The (100) face of LaRh2P2 (space group I4/mmm) (6.2 Å thick) was studied in r2SCAN, where its surface energy γ equals 1.50 J/m^2. Within r2SCAN, the (010) face of Ba2NiB2O6 (space group C2/m) (7.9 Å thick) is found to have a surface energy γ of 1.02 J/m^2. Within LDA, the (110) face of SrAgO2 (space group C2/m) (20.0 Å thick) (remark: doubtful: it includes the strain energy of another functional's geometry) is found to have a surface energy γ of 1.47 J/m^2. The (101) face of gamma-SrRh2As2 (7.6 Å thick) was studied in SevenNet-l3i5 (machine-learned potential), where its surface energy γ equals 0.56 J/m^2. Within HSE06, the (010) face of Sc6NiZn5 (space group Cmmm) (20.8 Å thick) (remark: doubtful: it includes the strain energy of another functional's geometry) is found to have a surface energy γ of 1.46 J/m^2. Within PBEsol, the (001) face of arsenopyrite-type iridium pernitride (9.3 Å thick) (remark: doubtful) is found to have a surface energy γ of 0.53 J/m^2. The (10-10) face of Ru3Ir2Co (space group P-3m1) (4.6 Å thick) was studied in LDA (remark: doubtful: it includes the strain energy of another functional's geometry), where its surface energy γ equals 3.63 J/m^2. Within LDA, the (11-20) face of Ga2Al2NP3 (space group R3m) (3.7 Å thick) (remark: doubtful: it includes the strain energy of another functional's geometry) is found to have a surface energy γ of 0.60 J/m^2. The (10-10) face of Zn6S5Se (space group P31m) (11.4 Å thick) was studied in PBEsol, where its surface energy γ equals 0.47 J/m^2. The (100) face of RbCuFCl2 (space group I4/mcm) (14.6 Å thick) was studied in HSE12s (remark: doubtful: it includes the strain energy of another functional's geometry), where its surface energy γ equals 0.17 J/m^2. Within r2SCAN, the (100) surface of MnRh5Cu2 (space group I4/mmm) (7.5 Å film) is found to have a surface energy γ of 2.28 J/m^2. Within N12, the (010) surface of CaIn2SnBi2 (space group Pmc21) (10.7 Å film) (remark: doubtful: it includes the strain energy of another functional's geometry) is found to have a surface energy γ of 0.57 J/m^2. The (100) face of CdSn4Te5 (space group I4) (9.8 Å thick) was studied in PET-OMAD-S (machine-learned potential), where its surface energy γ equals 0.29 J/m^2. Within optB88-vdW, the (110) surface of TiNb2Cu (space group P4mm) (4.6 Å film) (remark: doubtful: it includes the strain energy of another functional's geometry) is found to have a surface energy γ of 2.17 J/m^2. Within PBEsol, the (110) face of Ba2IrO6 (space group Fm-3m) (8.6 Å thick) is found to have a surface energy γ of 0.39 J/m^2. Within HISS, the (100) face of Mg3Y2Co2 (space group Cmmm) (3.7 Å thick) (remark: doubtful: it includes the strain energy of another functional's geometry) is found to have a surface energy γ of 0.67 J/m^2. Within HSE06, the (110) face of IrNi5Zn4 (space group P4/mmm) (3.7 Å thick) (remark: doubtful: it includes the strain energy of another functional's geometry) is found to have a surface energy γ of 1.78 J/m^2. Within HISS, the (11-20) surface of In5P4As (space group R-3m) (7.7 Å film) (remark: doubtful: it includes the strain energy of another functional's geometry) is found to have a surface energy γ of 0.61 J/m^2. Within r²SCAN+SOC, the (110) face of Sc2RuSn (space group P4/mmm) (6.8 Å thick) is found to have a surface energy γ of 1.42 J/m^2. Within LDA, the (010) face of ordered Mg0.5Cd0.5Te (space group C2/m) (8.4 Å thick) is found to have a surface energy γ of 0.58 J/m^2. The (100) face of AuSn5P4 (space group I4/mmm) (5.9 Å thick) was studied in PBEsol (remark: doubtful: the cells may differ in a second way, such as a distortion that only some of them made, so their differences needn't come from the stated change), where its surface energy γ equals 0.74 J/m^2. Within r²SCAN+SOC, the (11-20) surface of La3P2S (space group P-3m1) (6.3 Å film) is found to have a surface energy γ of 1.30 J/m^2. The (001) face of Ca2WO5 (space group C2) (21.5 Å thick) was studied in r2SCAN, where its surface energy γ equals 0.68 J/m^2. The (010) face of LaZn2GaGe (space group Imm2) (6.4 Å thick) was studied in HSE06 (remark: doubtful: it includes the strain energy of another functional's geometry), where its surface energy γ equals 0.92 J/m^2.